crystal, space group, system, theory, remark, result
tetragonal BrCl4IRb2Se, #107, -1.2% biaxial strain in the (110) plane, PET-OMat-S (machine-learned potential), -, E_strained − E_unstrained 0.519 meV/atom; mean in-plane stress (negative in compression) -0.208 GPa
tetragonal Fe2NiPt5, #139, "-3.6% biaxial strain in the (001) plane, other dimensions held", MACE-MPA-0 (machine-learned potential), -, E_strained − E_unstrained 71.26 meV/atom; mean in-plane stress (negative in compression) -24.23 GPa
D022 Al3Nb, -, -0.5% uniaxial strain along [100], PET-OMat-S (machine-learned potential), -, E_strained − E_unstrained 0.215 meV/atom; uniaxial normal stress (compression negative) -0.856 GPa
rhombohedral AuCsF6, #166, +0.5% biaxial strain in the (0001) plane, r2SCAN, -, E_strained − E_unstrained 0.114 meV/atom; mean in-plane stress (negative in compression) 0.194 GPa
tetragonal Cd4MgO5, #82, -0.75% uniaxial strain along [001], r²SCAN+D4, -, E_strained − E_unstrained 0.074 meV/atom; uniaxial normal stress (compression negative) -0.197 GPa
HgZn2SeTe2, Imm2, +1% uniaxial strain along [010], BEEF-vdW, -, E_strained − E_unstrained 0.467 meV/atom; uniaxial normal stress (compression negative) 0.468 GPa
monoclinic HfO6PtSr2, #12, +3% biaxial strain in the (001) plane, SevenNet-l3i5 (machine-learned potential), -, E_strained − E_unstrained 16.84 meV/atom; mean in-plane stress (negative in compression) 6.756 GPa
tetragonal CdSnTe4Zn2, #82, "+1.5% uniaxial strain along [001], other dimensions held", PBEsol, -, E_strained − E_unstrained 1.024 meV/atom; uniaxial normal stress (compression negative) 0.658 GPa
orthorhombic AsCuNa2, #63, +1% uniaxial strain along [001], r2SCAN, -, E_strained − E_unstrained 0.321 meV/atom; uniaxial normal stress (compression negative) 0.490 GPa
rhombohedral Al2NP, #160, "-4.5% biaxial strain in the (0001) plane, other dimensions held", PBEsol, -, E_strained − E_unstrained 47.90 meV/atom; mean in-plane stress (negative in compression) -11.81 GPa
wurtzite BeSe, -, +3% shear strain between [1-100] and [11-20], GFN1-xTB (tight binding), -, E_strained − E_unstrained 3.327 meV/atom; shearing stress (τ) 2.086 GPa
cubic AlCoLiV, #216, +1.2% biaxial strain in the (001) plane, r2SCAN, -, E_strained − E_unstrained 2.969 meV/atom; mean in-plane stress (negative in compression) 3.337 GPa
In4AlN5, Imm2, +2.4% uniaxial strain along [010], GFN1-xTB (tight binding), -, E_strained − E_unstrained 2.950 meV/atom; uniaxial normal stress (compression negative) 2.412 GPa
Ga2Al2As3Sb, C2, -3% biaxial strain in the (001) plane, optB86b-vdW, -, E_strained − E_unstrained 17.05 meV/atom; mean in-plane stress (negative in compression) -3.756 GPa
monoclinic Cs2O2S2W, #15, -1.5% biaxial strain in the (001) plane, r2SCAN, -, E_strained − E_unstrained 1.336 meV/atom; mean in-plane stress (negative in compression) -0.495 GPa
tetragonal BMg3N3, #123, -1% biaxial strain in the (001) plane, PBEsol, -, E_strained − E_unstrained 1.982 meV/atom; mean in-plane stress (negative in compression) -2.949 GPa
LuInSe2, R3m, "+1% biaxial strain in the (0001) plane, other dimensions held", r2SCAN, -, E_strained − E_unstrained 1.595 meV/atom; mean in-plane stress (negative in compression) 0.922 GPa
SrMg3SnN4, Cm, "+2.25% biaxial strain in the (001) plane, other dimensions held", r2SCAN, -, E_strained − E_unstrained 10.35 meV/atom; mean in-plane stress (negative in compression) 4.941 GPa
cubic Co3NPt, #221, "+2% biaxial strain in the (001) plane, other dimensions held", SevenNet-0 (machine-learned potential), -, E_strained − E_unstrained 12.15 meV/atom; mean in-plane stress (negative in compression) 8.548 GPa
rhombohedral Re4S4SeTe3, #160, -0.5% biaxial strain in the (0001) plane, PET-OMat-S (machine-learned potential), -, E_strained − E_unstrained 0.544 meV/atom; mean in-plane stress (negative in compression) -0.853 GPa
rhombohedral Ge3Si11, #160, +0.8% uniaxial strain along [1-100], r2SCAN, -, E_strained − E_unstrained 0.687 meV/atom; uniaxial normal stress (compression negative) 1.332 GPa
Cu7Ge, Fm-3m, +0.75% shear strain between [110] and [001], PET-OMAD-S (machine-learned potential), -, E_strained − E_unstrained 0.145 meV/atom; shearing stress (τ) 0.532 GPa
rhombohedral As2GeTe4, #166, +2.4% biaxial strain in the (0001) plane, r²SCAN+rVV10, doubtful, E_strained − E_unstrained 9.132 meV/atom
cubic AuInTi, #216, +1% biaxial strain in the (001) plane, PBEsol, -, E_strained − E_unstrained 1.779 meV/atom; mean in-plane stress (negative in compression) 1.474 GPa
chalcostibite CuS2Sb, -, +1.2% uniaxial strain along [100], r²SCAN+D3(BJ), -, E_strained − E_unstrained 0.952 meV/atom; uniaxial normal stress (compression negative) 1.239 GPa
rhombohedral Ba3Lu4O9, #146, "+2.4% biaxial strain in the (10-10) plane, other dimensions held", r2SCAN, doubtful: two programs disagree under PBEsol, E_strained − E_unstrained 15.48 meV/atom
MgZnO2, P4/mmm, +1.5% uniaxial strain along [110], BEEF-vdW, -, E_strained − E_unstrained 0.971 meV/atom; uniaxial normal stress (compression negative) 2.225 GPa
CdI2-type HfS2, -, +1.5% shear strain between [1-100] and [11-20], r²SCAN+D3(BJ), -, E_strained − E_unstrained 0.976 meV/atom; shearing stress (τ) 0.933 GPa
tetragonal AsCl4FFr2O, #107, -1.6% uniaxial strain along [001], PBEsol, -, E_strained − E_unstrained 0.402 meV/atom; uniaxial normal stress (compression negative) -0.295 GPa
orthorhombic As4Ga3In, #25, -0.5% biaxial strain in the (010) plane, LDA, -, E_strained − E_unstrained 0.522 meV/atom; mean in-plane stress (negative in compression) -0.724 GPa
orthorhombic GeSi, #38, +4.5% shear strain between [100] and [001], r2SCAN, -, E_strained − E_unstrained 10.17 meV/atom; shearing stress (τ) 3.389 GPa
tetragonal BaF5Y, #123, -1.5% biaxial strain in the (001) plane, SevenNet-l3i5 (machine-learned potential), -, E_strained − E_unstrained 4.035 meV/atom; mean in-plane stress (negative in compression) -3.003 GPa